DFT results

Crystal; Symmetry; System; Method; Remark; Result; measured
Bi3S3Se2; I4/mmm; -; SCAN+rVV10; -; mean density of states in a window of roughly ±0.4 eV centred on EF 0.477 states/eV per atom; -
In7N3As3Sb; Imm2, #44; -; HSEsol; -; mean density of states in a window of roughly ±0.4 eV centred on EF 0.089 states/eV per atom; -
LiMg3Sc4Pt4; P-1, #2; -; DFT-PBEsol; -; "mean density of states in a window of roughly ±0.4 eV centred on EF 0.607 states/eV per atom; Voigt–Reuss–Hill shear modulus 36.73 GPa; VRH Young's modulus 98.51 GPa; maximum zone-centre vibrational frequency of the computational cell 479.4 cm^-1; MgScPt–LiScPt mixing energy (Cmcm endmembers as reference) 2.351 meV/atom; Poisson's ratio (Hill) 0.341"; -
Cd5HgO6; C2/m, #12; -; optB88-vdW; doubtful; mean density of states in a window of roughly ±0.4 eV centred on EF 0.291 states/eV per atom; -
Ta4Rh3Au5; Cm, #8; -; DFT-PBEsol; -; "mean density of states in a window of roughly ±0.4 eV centred on EF 0.707 states/eV per atom; Voigt–Reuss–Hill shear modulus 66.45 GPa; VRH Young's modulus 181.6 GPa; maximum zone-centre vibrational frequency of the computational cell 199.1 cm^-1; TaRh2–TaAu2 mixing energy (Cmcm endmembers as reference) 20.04 meV/atom; Poisson's ratio (Hill) 0.366"; -
LaPtGe; Fdd2; -; LAK; -; mean density of states in a window of roughly ±0.4 eV centred on EF 0.564 states/eV per atom; -
Cd2N2Se3S3; P1; -; vdW-DF-cx; -; mean density of states in a window of roughly ±0.4 eV centred on EF 0.183 states/eV per atom; -
ZnInAl3; Cm, #8; -; WC; -; mean density of states in a window of roughly ±0.4 eV centred on EF 0.397 states/eV per atom; -
L10 MnPd; P4/mmm, #123; uniaxial strain ∥ [110]: -2.25%; SCAN; -; "mean density of states in a window of roughly ±0.4 eV centred on EF 0.435 states/eV per atom; maximum spin magnetic moment on a single atom 4.173 μ_B"; unstrained MnPd (CuAuI type, P4/mmm): ordered moment = 4.4 μB (for Mn, 298 K, neutron diffraction)
Ba3CaRu2O9; P-3m1, #164; -; vdW-DF-cx+U; -; mean density of states in a window of roughly ±0.4 eV centred on EF 0.623 states/eV per atom; -
nickel(II) selenide; Fm-3m, #225; -; DFT-HSE06; doubtful: a missing or small moment may come from starting with too little spin, or none; "mean density of states in a window of roughly ±0.4 eV centred on EF 0.523 states/eV per atom; maximum zone-centre vibrational frequency of the computational cell 210.1 cm^-1"; -
W2TiMoSe8; Pmm2, #25; +2.25% [010]/[100] shear strain; DFT (LDA); -; "mean density of states in a window of roughly ±0.4 eV centred on EF 0.360 states/eV per atom; elastic strain energy 0.532 meV/atom; shear stress 0.376 GPa"; -